DFT results

α-cristobalite SiO2(101) with 4.9 single silanols per nm², reaction Fe(CO)5 → Fe(CO)4* + CO (neutral ligand's displacement), 1.63 nm² cell
functional: transition-state theory on ωB97M-V//r2SCAN+rVV10
remark: not checked against measurements
log k (base 10, s⁻¹) referenced to the adsorbed state, T = 300 °C: -0.7
log k (base 10, s⁻¹) referenced to the adsorbed state, T = 400 °C: 1.4

hydroxylated rutile SnO2(110), with 4.7 terminal OH and 4.7 bridging OH per nm², reaction O-SnCl3* + H2O → O-SnCl2(OH)* + HCl (co-reactant's ligand exchange; following O-H* + SnCl4 → O-SnCl3* + HCl; the grafted Sn is bonded to one O and one OH of the surface), 1.29 nm² cell
functional: transition-state theory on HSE06-D3(BJ)//r2SCAN+rVV10
remark: r2SCAN+rVV10 missed its lab check on barriers; sensitive to the slab's thickness; the products lie above the transition state
log k (base 10, s⁻¹) referenced to the adsorbed state, T = 300 °C: 4.8
log k (base 10, s⁻¹) referenced to the adsorbed state, T = 400 °C: 6.0

β-Si3N4(0001) with 6.0 NH2 and 6.0 NH per nm², reaction N-H* + SiHMe3 → N-SiMe3* + H2 (first ligand exchange), 1.50 nm² cell
functional: transition-state theory on rev-vdW-DF2//r2SCAN+rVV10
remark: r2SCAN+rVV10 missed its lab check on barriers
decadic logarithm of the unimolecular rate constant (s⁻¹) for reaction of the adsorbed complex at 300 °C: -3.0
decadic logarithm of the unimolecular rate constant (s⁻¹) for reaction of the adsorbed complex at 400 °C: -0.9

Si(100)-(2×1), with one H on each dimer atom, reaction Si-H* + P(NMe2)3 → Si-P(NMe2)2* + HNMe2 (ligand exchange on a hydrogen-ended surface), 1.18 nm² cell
functional: transition-state theory on HSE06-D3(BJ)//r2SCAN+rVV10 with a ωB97M-V cluster correction
remark: not checked against measurements
decadic logarithm of the unimolecular rate constant (s⁻¹) for reaction of the adsorbed complex at 100 °C: -8.0
decadic logarithm of the unimolecular rate constant (s⁻¹) for reaction of the adsorbed complex at 200 °C: -3.5
decadic logarithm of the unimolecular rate constant (s⁻¹) for reaction of the adsorbed complex at 300 °C: -0.6
decadic logarithm of the unimolecular rate constant (s⁻¹) for reaction of the adsorbed complex at 400 °C: 1.4

otherwise H-covered AlN(0001), reaction OH* + H* → O* + H2(g) (elimination from an adsorbed fragment; the group's H leaves with the other site's H, and its O atom bonds to that site) at two neighbouring top atoms (Al-OH and Al-H), H on three top atoms in four, 1.00 nm² cell
functional: transition-state theory on r2SCAN+rVV10
remark: not checked against measurements; the surface rearranged as it relaxed
lg(k/s⁻¹), path start → TS, at 1100 °C: 10.4
lg(k/s⁻¹), path start → TS, at 1350 °C: 10.8
lg(k/s⁻¹), path start → TS, at 1600 °C: 11.1

β-Ga2O3(010) slab with a fluorinated surface holding 11.6 F per nm², ligand transfer F* + TiBr4 → Br* + TiFBr3, which hands Br to a top Ga atom (originally bonded to 3 F and 2 O), periodic surface cell, 1.37 nm² in area
functional: transition-state theory on rev-vdW-DF2//r2SCAN+rVV10
remark: r2SCAN+rVV10 missed its lab check on barriers; a higher saddle may lie on the way; the surface is metastable, as it has a lower form
common logarithm of the elementary-step rate constant in s⁻¹ at 150 °C, referenced to the adsorbed state: 6.4
common logarithm of the elementary-step rate constant in s⁻¹ at 250 °C, referenced to the adsorbed state: 7.5
common logarithm of the elementary-step rate constant in s⁻¹ at 350 °C, referenced to the adsorbed state: 8.3

Ge(100)-(2×1) with 0.5 ML OH and 0.5 ML H, one of each per dimer, every OH on the same side of the dimer row, reaction O-H* + InMe3 → O-InMe2* + CH4 (first ligand exchange), slab model with a 1.28 nm² lateral cell
functional: transition-state theory on HSE06-D3(BJ)//r2SCAN+rVV10
remark: r2SCAN+rVV10 missed its lab check on barriers
log k (base 10, s⁻¹) referenced to the adsorbed state, T = 300 °C: 6.5
log k (base 10, s⁻¹) referenced to the adsorbed state, T = 400 °C: 7.5

adsorbate-free wurtzite-type ZnO(10-10), etch step *OH + *OH → *O + H2O(g) (H2O forming from OH and a neighbouring OH; once the site has reacted with 2 HF), simulation box with 1.34 nm² in-plane area
functional: transition-state theory on RPBE//r2SCAN+rVV10
remark: not checked against measurements; the initial surface may have a lower form; the products lie above the transition state
log10 of the barrier-crossing rate constant in s⁻¹ at 25 °C: -11.8
log10 of the barrier-crossing rate constant in s⁻¹ at 250 °C: -1.0
log10 of the barrier-crossing rate constant in s⁻¹ at 600 °C: 4.8

Cl-covered Si0.5Ge0.5(100) surface (2×1, 1 Cl on each dimer atom), etch step (*Ge)GeCl3 → *GeCl + GeCl2(g) (GeCl2 leaving; once the site has reacted with 2 HCl), reactive Ge, pre-reaction bond lengths Cl 2.15, Cl 2.15, Cl 2.16, Ge 2.49 Å, 2.15 Å and 2.49 Å bonds broken, 1.22 nm² supercell
functional: transition-state theory on r2SCAN+rVV10
remark: this method missed its lab check on barriers; includes the strain of a crowded layer; one random arrangement of the alloy
log10 of the barrier-crossing rate constant in s⁻¹ at 25 °C: -3.4
log10 of the barrier-crossing rate constant in s⁻¹ at 250 °C: 3.8
log10 of the barrier-crossing rate constant in s⁻¹ at 600 °C: 7.6

(0001) surface of α-Al2O3, hydroxylated with 15.3 bridging OH per nm², reaction O-H* + Al2Cl6 → O-Al2Cl5* + HCl (first ligand exchange), simulation box cross-sectional area: 1.37 nm2
functional: transition-state theory on RPBE//r2SCAN+rVV10
remark: r2SCAN+rVV10 missed its lab check on barriers; a barrierless path may exist; a higher saddle may lie on the way
decadic logarithm of the unimolecular rate constant (s⁻¹) for reaction of the adsorbed complex at 100 °C: 0.6
decadic logarithm of the unimolecular rate constant (s⁻¹) for reaction of the adsorbed complex at 200 °C: 3.3
decadic logarithm of the unimolecular rate constant (s⁻¹) for reaction of the adsorbed complex at 300 °C: 5.0
decadic logarithm of the unimolecular rate constant (s⁻¹) for reaction of the adsorbed complex at 400 °C: 6.3

β-ZrF4(100) plus one ZrF4 formula unit, ligand transfer F* + AlCl(CH3)2 → Cl* + AlF(CH3)2, which hands Cl to the added Zr atom (originally bonded to 6 F; already with 2 Cl in place of as many F), periodic surface cell, 1.54 nm² in area
functional: transition-state theory on ωB97M-V//r2SCAN+rVV10
remark: r2SCAN+rVV10 missed its lab check on barriers; a higher saddle may lie on the way; a lower path may exist; the barrier may be largely the molecule's release from another site; the products lie above the transition state
common logarithm of the elementary-step rate constant in s⁻¹ at 150 °C, referenced to the adsorbed state: -1.9
common logarithm of the elementary-step rate constant in s⁻¹ at 250 °C, referenced to the adsorbed state: 0.9
common logarithm of the elementary-step rate constant in s⁻¹ at 350 °C, referenced to the adsorbed state: 2.7

clean (0001) surface of Co, reaction OMe* → O* + CH3* (ligand's decomposition on a metal; following MeOH → OMe* + H), slab model with a 0.84 nm² lateral cell
functional: transition-state theory on RPBE//r2SCAN+rVV10
remark: not checked against measurements
log10(k/s⁻¹) at 100 °C: -5.1
log10(k/s⁻¹) at 200 °C: -1.2
log10(k/s⁻¹) at 300 °C: 1.3
log10(k/s⁻¹) at 400 °C: 3.1

unmodified (-111) face of monoclinic-phase ZrO2, ligand transfer O* + TiF4 → O-TiF3* + F*, which hands F to a top Zr atom (originally bonded to 6 O), periodic surface cell, 1.33 nm² in area
functional: transition-state theory on ωB97M-V//r2SCAN+rVV10
remark: not checked against measurements
common logarithm of the elementary-step rate constant in s⁻¹ at 150 °C, referenced to the adsorbed state: 9.7
common logarithm of the elementary-step rate constant in s⁻¹ at 250 °C, referenced to the adsorbed state: 10.4
common logarithm of the elementary-step rate constant in s⁻¹ at 350 °C, referenced to the adsorbed state: 11.0